DFT results

When the H-Si-O-Si(O)(O)-OCH<sub>3</sub> dimer structure at an applied strain of +2% is calculated with VASP (PBE, initial state), the O 1s shift is -0.26 eV, the Si 2p shift of the left atom is 0.50 eV and the Si 2p shift of the right atom is 1.57 eV.